Computed values

Calculations on LaYH2O4 [P-1] (2 + 2 superlattice) with DFT-r2SCAN yield an average distance from Y to its 7 nearest neighbors of 2.361 Å.